First-principles data

[r2SCAN with HSE06 band edges + a hydrogenic model with r2SCAN's band mass] rutile O2Sn, point defect Ta_Sn, in the growth that favours it most, with chemical potentials relative to the elements of -3.92 eV for Ta and 0 eV for Sn (remark: not checked against measurements): defect formation energy of the 0 charge state for E_F at the valence band edge = 0.04 eV
[r2SCAN+rVV10 with HSE06 band edges] zinc-blende AsIn (space group F-43m, No. 216), point defect Mn_In, in the growth that favours it most, with chemical potentials relative to the elements of -1.04 eV for Mn and -0.72 eV for In (remark: not checked against measurements): defect formation energy of the 0 charge state for E_F at the valence band edge = 1.07 eV, defect formation energy of the -1 charge state for E_F at the valence band edge = 1.23 eV, defect formation energy at mid-gap = 1.02 eV
[HSE] bixbyite In2O3 (space group Ia-3, No. 206), point defect As_i, with the pure elements as reservoirs (remark: a lower state may be missing; an unsure finite-size correction; not checked against measurements): defect formation energy of the +5 charge state for E_F at the valence band edge = -4.99 eV
[r2SCAN with HSE06 band edges] scandium aluminum nitride ScAl7N8 (space group Cm, No. 8), point defect Ba_Sc, an ordered alloy, in the growth that favours it most, with chemical potentials relative to the elements of -0.48 eV for Ba and -3.33 eV for Sc (remark: the host itself is unstable; the chemical potentials are unsure; not converged with the cell's size; not checked against measurements): defect formation energy of the +2 charge state for E_F at the valence band edge = 2.67 eV, defect formation energy of the +1 charge state for E_F at the valence band edge = 3.55 eV, defect formation energy of the -1 charge state for E_F at the valence band edge = 7.05 eV, defect formation energy at mid-gap = 4.38 eV